Task: estimate the GGA-PBEsol result for a neutral P vacancy in Ca2Rh3P (R-3m) (24-atom cell).
Answer: D(E) averaged from about 0.4 eV below to about 0.4 eV above E_F 0.527 states/eV per atom

Q: What does r²SCAN+D3(BJ)-ATM give for neutral antisite vanadium on the Hf sublattice in HfV2Ga4 (I4/mmm, #139) (28 atoms per supercell)?
A: The D(E) averaged from about 0.4 eV below to about 0.4 eV above E_F is 0.455 states/eV per atom, the spin polarisation near the Fermi level is 7.85 %, the total magnetic moment per cell is 1.657 μ_B and the maximum spin magnetic moment on a single atom is 2.308 μ_B.

Q: What does vdW-DF2 give for V2CuAl (P4/mmm)?
A: The D(E) averaged from about 0.4 eV below to about 0.4 eV above E_F is 0.866 states/eV per atom.

Task: estimate the SCAN result for Co7Pt (Fm-3m, #225).
Answer: D(E) averaged from about 0.4 eV below to about 0.4 eV above E_F 0.718 states/eV per atom, spin polarisation near the Fermi level -62.07 % and maximum spin magnetic moment on a single atom 1.940 μ_B

Q: What does GGA-PBEsol give for a substitutional Pb impurity at the Ga site (Pb_{Ga}) in LaGa (C2/c, #15) (1 in every 14 substituted)?
A: The D(E) averaged from about 0.4 eV below to about 0.4 eV above E_F is 1.053 states/eV per atom.

Q: What does GGA-PBEsol give for a substitutional Pd impurity at the Rh site (Pd_{Rh}) (next to 6 Sc and 2 Zr) in Sc5ZrRh6 (C2/m, #12) (1 in every 18 substituted)?
A: The D(E) averaged from about 0.4 eV below to about 0.4 eV above E_F is 0.554 states/eV per atom.

Task: estimate the HSE result for Ba2ScSnO6 (Fm-3m, #225).
Answer: D(E) averaged from about 0.4 eV below to about 0.4 eV above E_F 0.595 states/eV per atom

Task: estimate the TASK result for CrMo3C2N2 (P3m1, #156).
Answer: D(E) averaged from about 0.4 eV below to about 0.4 eV above E_F 0.349 states/eV per atom

Task: estimate the r²SCAN result for a substitutional Li impurity at the Pd site (Li_{Pd}) (site 1 of 2) in La8PtPd5 (I-4, #82) (1 in every 10 substituted).
Answer: D(E) averaged from about 0.4 eV below to about 0.4 eV above E_F 0.967 states/eV per atom

Task: estimate the LDA result for neutral antisite In on the Cu sublattice (In_{Cu}) in Cu2InO4 (I4_1/a, #88) (28 atoms per supercell).
Answer: D(E) averaged from about 0.4 eV below to about 0.4 eV above E_F 0.428 states/eV per atom, total magnetic moment per cell 0.000 μ_B and maximum spin magnetic moment on a single atom 0.000 μ_B

Task: estimate the HSE12s result for CaTiNbIr2 (I-4m2, #119).
Answer: D(E) averaged from about 0.4 eV below to about 0.4 eV above E_F 0.518 states/eV per atom

Q: What does optB88-vdW give for Cl substituting for B in PtB (R-3m) (1 in 14)?
A: The D(E) averaged from about 0.4 eV below to about 0.4 eV above E_F is 0.271 states/eV per atom.

Q: What does HSE give for Mg3Sc2Au2Zn (P-4m2)?
A: The D(E) averaged from about 0.4 eV below to about 0.4 eV above E_F is 0.405 states/eV per atom.

Task: estimate the SOGGA result for a substitutional Pt impurity at the Al site (Pt_{Al}) in CsCl-type PdAl (3.7% Pt substitution).
Answer: D(E) averaged from about 0.4 eV below to about 0.4 eV above E_F 0.334 states/eV per atom

Q: What does OFR2 give for a neutral Mo-on-Re antisite (next to 6 S) in MoReS3Se (Cm) (24-atom cell) (remark: doubtful: the average over energy may be far from the value at the Fermi level itself, and can even change the other way)?
A: The D(E) averaged from about 0.4 eV below to about 0.4 eV above E_F is 0.438 states/eV per atom.

Q: What does r²SCAN give for a substitutional Zn impurity at the Ga site (Zn_{Ga}) (site 3 of 3) in LaGa3 (C2/m, #12) (1 in every 24 substituted)?
A: The D(E) averaged from about 0.4 eV below to about 0.4 eV above E_F is 0.241 states/eV per atom.

Task: estimate the MS-B86bl result for Y2SiSe (P4/mmm, #123).
Answer: D(E) averaged from about 0.4 eV below to about 0.4 eV above E_F 0.225 states/eV per atom

Q: What does GGA-PBEsol give for KBa3Ru2O9 (P-3m1) (remark: not the ground state)?
A: The D(E) averaged from about 0.4 eV below to about 0.4 eV above E_F is 0.480 states/eV per atom, the spin polarisation near the Fermi level is 44.62 % and the maximum spin magnetic moment on a single atom is 1.118 μ_B.

Task: estimate the HISS result for a substitutional Pd impurity at the Pt site (Pd_{Pt}) (4-fold site) in Sr2Pt3AgSn4 (P-4m2, #115) (1 in every 12 substituted).
Answer: D(E) averaged from about 0.4 eV below to about 0.4 eV above E_F 0.351 states/eV per atom

Task: estimate the LDA result for Co3Si4 (C2/m, #12).
Answer: D(E) averaged from about 0.4 eV below to about 0.4 eV above E_F 0.747 states/eV per atom

Q: What does HSE give for a neutral Ag interstitial in SrAg2Zn (R3m) (32-atom cell)?
A: The D(E) averaged from about 0.4 eV below to about 0.4 eV above E_F is 0.370 states/eV per atom.

Q: What does GGA-PBEsol give for δ-Pd2Al3?
A: The D(E) averaged from about 0.4 eV below to about 0.4 eV above E_F is 0.240 states/eV per atom.

Task: estimate the MS-PBEl result for MgSc2CSb (P4/mmm, #123).
Answer: D(E) averaged from about 0.4 eV below to about 0.4 eV above E_F 0.445 states/eV per atom

Task: estimate the WC result for a neutral vacant Sn site (Va_{Sn}) in BaCuSn (P6_3/mmc, #194) (24 atoms per supercell).
Answer: D(E) averaged from about 0.4 eV below to about 0.4 eV above E_F 0.632 states/eV per atom